Simulation summary

Within HSE06 hybrid DFT, HfTiZr2O2 in P1 (at 6 GPa) is found to have a DOS near E$_F$ (about ±0.4 eV) of 0.239 states/eV per atom.
Within LAK, ordered Pt$_3$Al$_{0.5}$In$_{0.5}$ in #123 (P4/mmm-ordered, unlike-pair fraction 67%) is found to have a DOS near E$_F$ (about ±0.4 eV) of 0.617 states/eV per atom.
Within r2SCAN meta-GGA, tetragonal AuMn3N in #115 (-3% biaxial strain in the (110) plane) is found to have a DOS near E$_F$ (about ±0.4 eV) of 0.429 states/eV per atom, a maximum local spin moment of 3.761 Bohr magnetons, an E$_{strain}$ of 20.02 meV per atom and a mean in-plane stress σ$_∥$ (positive = tensile) of -8.260 GPa.
Hf$_2$Sn$_3$Te$_{10}$ in #12 was studied in rev-vdW-DF2, where its DOS near E$_F$ (about ±0.4 eV) equals 0.583 states/eV per atom.
Within BLYP, Sn$_3$Si$_4$Ge$_7$ in #160 (R3m-ordered, unlike-pair fraction 29%) is found to have a DOS near E$_F$ (about ±0.4 eV) of 0.063 states/eV per atom.
Ag$_4$IrPtNi$_2$Al$_8$ in #42 was studied in DFT-LDA, where its DOS near E$_F$ (about ±0.4 eV) equals 0.306 states/eV per atom.
Within DFT (PBEsol), Fe$_3$Cu in #225 is found to have a DOS near E$_F$ (about ±0.4 eV) of 0.983 states/eV per atom, a DOS spin polarization near E$_F$ of -35.14 % and a maximum local spin moment of 2.508 Bohr magnetons.
Tl$_2$BiO$_5$ in #15 was studied in DFT-LDA, where its DOS near E$_F$ (about ±0.4 eV) equals 0.208 states/eV per atom.
Ag$_2$CuSnTe$_4$ in #39 was studied in DFT (PBEsol), where its DOS near E$_F$ (about ±0.4 eV) equals 0.438 states/eV per atom and its E − E(I$\bar{4}$2m ordering) equals -5.404 meV per atom.
Within OFR2, HfTaNb$_2$Ni$_4$Si$_8$ in #107 (non-spin-polarized) is found to have a DOS near E$_F$ (about ±0.4 eV) of 0.585 states/eV per atom.
Within r²SCAN+D3(BJ), HfZr$_2$TiTe$_8$ in #10 is found to have a DOS near E$_F$ (about ±0.4 eV) of 0.325 states/eV per atom, an isotropic shear modulus μ (Hill approximation) of 21.05 GPa, an E$_{Hill}$ of 50.53 GPa and a Poisson's ratio (Voigt–Reuss–Hill average) of 0.200.
InCrO$_2$ in #12 (+1.5% (010) biaxial strain) was studied in MS-B86bl, where its DOS near E$_F$ (about ±0.4 eV) equals 0.090 states/eV per atom and its maximum local spin moment equals 2.820 Bohr magnetons.
SnSTe in Cm was studied in r²SCAN+rVV10, where its DOS near E$_F$ (about ±0.4 eV) equals 0.231 states/eV per atom.
Within BEEF-vdW, Sc$_6$PSb$_5$ in #12 is found to have a DOS near E$_F$ (about ±0.4 eV) of 0.219 states/eV per atom.
Within SCAN, HfSn$_2$PtTe$_8$ in #10 is found to have a DOS near E$_F$ (about ±0.4 eV) of 0.373 states/eV per atom.
Within N12-SX, TiAlPt$_{10}$P$_2$ in #139 is found to have a DOS near E$_F$ (about ±0.4 eV) of 0.306 states/eV per atom.
Within DFT (PBEsol), NiAg$_8$In$_5$ in #38 is found to have a DOS near E$_F$ (about ±0.4 eV) of 0.337 states/eV per atom.
Y$_3$MnAl$_3$SiGe in #174 (ferromagnetic (10$\bar{1}$1) planes stacked antiferromagnetically) was studied in r2SCAN meta-GGA, where its DOS near E$_F$ (about ±0.4 eV) equals 0.340 states/eV per atom and its maximum local spin moment equals 3.030 Bohr magnetons.
Within r²SCAN+rVV10, TiNiAl6 in C2 (-2.4% uniaxial strain along [100], other dimensions held) is found to have a DOS near E$_F$ (about ±0.4 eV) of 0.370 states/eV per atom, an E$_{strain}$ of 5.842 meV per atom and a uniaxial stress (+ tensile, − compressive) of -5.557 GPa.
V$_3$C in #62 was studied in DFT (PBEsol), where its DOS near E$_F$ (about ±0.4 eV) equals 0.803 states/eV per atom, its isotropic shear modulus μ (Hill approximation) equals 89.71 GPa, its E$_{Hill}$ equals 240.4 GPa, its Poisson's ratio (Voigt–Reuss–Hill average) equals 0.340, its longitudinal sound speed in the polycrystalline material equals 7.597 km/s and its transverse wave speed c$_T$ in a polycrystalline solid equals 3.740 km/s.
Ga7N2As3Sb2 in R3m (at 0.5 GPa) was studied in BEEF-vdW, where its DOS near E$_F$ (about ±0.4 eV) equals 0.146 states/eV per atom.
SnMoS$_3$Se in #12 was studied in rev-vdW-DF2, where its DOS near E$_F$ (about ±0.4 eV) equals 0.481 states/eV per atom.
Within GFN1-xTB (tight binding), NbMo$_3$SSe$_7$ in #156 (-1.6% (0001) biaxial strain) is found to have a DOS near E$_F$ (about ±0.4 eV) of 0.307 states/eV per atom.
Within DFT (PBEsol), Pd$_5$AuAgIn$_5$ in #8 is found to have a DOS near E$_F$ (about ±0.4 eV) of 0.382 states/eV per atom.
ordered In$_{4.5}$Ga$_{0.5}$Pb in #123 was studied in BEEF-vdW, where its DOS near E$_F$ (about ±0.4 eV) equals 0.501 states/eV per atom.
TiWS$_2$Se$_2$ in #164 (lattice fixed to that of NbWS$_2$Se$_2$) was studied in HSE06+D3(BJ), where its DOS near E$_F$ (about ±0.4 eV) equals 0.144 states/eV per atom.
Within DFT-LDA, SrPtPb in P213 is found to have a DOS near E$_F$ (about ±0.4 eV) of 0.523 states/eV per atom.
Within MGGAC, ordered NiTe$_{0.5}$Se$_{1.5}$ in #166 is found to have a DOS near E$_F$ (about ±0.4 eV) of 0.440 states/eV per atom.
Within r2SCAN meta-GGA, Pt$_2$NiAgCo$_8$ in #10 (ε_[010] = -2%, uniaxial) is found to have a DOS near E$_F$ (about ±0.4 eV) of 0.708 states/eV per atom, a DOS spin polarization near E$_F$ of -62.67 %, a maximum local spin moment of 2.117 Bohr magnetons, an E$_{strain}$ of 0.978 meV per atom and a uniaxial stress (+ tensile, − compressive) of -1.244 GPa.
Co$_2$PtNi$_2$Al$_5$ in #99 (P4mm-ordered, unlike-pair fraction 27%) was studied in mBEEF, where its DOS near E$_F$ (about ±0.4 eV) equals 0.450 states/eV per atom.
MgPt$_2$Ni in #123 (ferromagnetic (001) planes stacked antiferromagnetically) was studied in mBEEF, where its DOS near E$_F$ (about ±0.4 eV) equals 0.651 states/eV per atom and its maximum local spin moment equals 0.909 Bohr magnetons.
Nb$_4$MoGa in #124 (lattice fixed to that of Hf$_4$MoGa) was studied in WC, where its DOS near E$_F$ (about ±0.4 eV) equals 1.246 states/eV per atom.